At the DFT-PBEsol level, a neutral Ru vacancy (next to 4 Hf and 4 Sc) in Sc2HfRu3 (space group P-3m1) (36-atom cell, from the pure elements) shows a ΔE_f of 1.99 eV.
At the DFT-r2SCAN level, a neutral Mg-site vacancy (V_Mg) (site 2 of 2) in hexagonal CaMg₆Y (space group P6̄m2, #187) (48-atom supercell, elemental reference states) shows a ΔE_f of 1.08 eV.
According to DFT-r2SCAN, a neutral Nb-site vacancy (V_Nb) (site 2 of 2) in rhombohedral Nb₂WCo₉ (space group R3m, #160) (36-atom supercell, elemental reference states) has a ΔE_f of 2.21 eV.
According to DFT-r2SCAN, a neutral Pd-on-Y antisite (Pd_Y) in cubic Y₂Pd₆B (space group Fm3̄m, #225) (36-atom supercell, elemental reference states) has a ΔE_f of 2.20 eV.
According to HSE06+D3(BJ), a neutral S vacancy (site 6 of 7) in Mo2V2S7Se (space group P3m1) (36-atom cell, from the pure elements) (remark: doubtful: it includes the strain energy of another functional's geometry) has a ΔE_f of 3.88 eV.
At the DFT-r2SCAN level, a neutral Se-on-Te antisite (site 1 of 3) in Cd6S2SeTe3 (space group P3m1) (36-atom cell, from the pure elements) shows a ΔE_f of -0.51 eV.
According to PET-MAD-S 1.6 (machine-learned potential), a neutral Pd vacancy (5-fold site) in Sr2Pd3AgBi4 (space group P-4m2) (30-atom cell, from the pure elements) has a ΔE_f of 0.56 eV.
At the PET-OMAD-S (machine-learned potential) level, a neutral C-site vacancy (V_C) (site 4 of 6) in trigonal TiHf₄NbC₆ (space group P3m1, #156) (48-atom supercell, elemental reference states) shows a ΔE_f of 1.23 eV.